{"compound": "rhombohedral BTO", "space_group": "R3m", "system": "Zr substituting for Ba", "method": "DFT-r2SCAN", "distance from the Zr atom to its nearest neighbour, O (charge +2) [Å]": 2.06, "displacement of the Zr atom from the lattice site (charge +2) [Å]": 0.81}